orthorhombic HfNiSi3 (#65)
functional: DFT (PBEsol)
formation energy: -0.62 eV per atom

monoclinic Ca4MgCdP2As2 (#8), +1% biaxial strain in (001), no Poisson relaxation
functional: hybrid DFT (HSE06)
theoretical band gap: 2.01 eV